crystal; case; method; remark; result
P on Si's site with added H near the interface of pseudomorphic Si0.5Ge0.5 on Si(001); Si side of interface 1, d = 3.4 Å; HISS; "one site in one model; the passivant doesn't stay bonded at the defect; its depth differs with its charge; the same calculation in HSE06 missed its lab check"; transition level above valence band of Si0.5Ge0.5 (+2/0) 0.01 eV
SiO₂ on strained Si₀.₅Ge₀.₅(001), lattice-matched in-plane to Si; Si dangling bond (backed by two Si and one Ge, a centre of the Pb family) with added F near the interface, d_int = 0.9 Å (in Si₀.₅Ge₀.₅, from interface #1); TASK; "one site in one model; one charge is only metastable; a lower structure may be missing; the passivant doesn't stay bonded at the defect; the defect moves or rebonds away from this site; its rebonding leaves an atom further out short of a bond; the same calculation in HSE06 missed its lab check"; transition level above valence band of Si0.5Ge0.5 (0/-1) 2.25 eV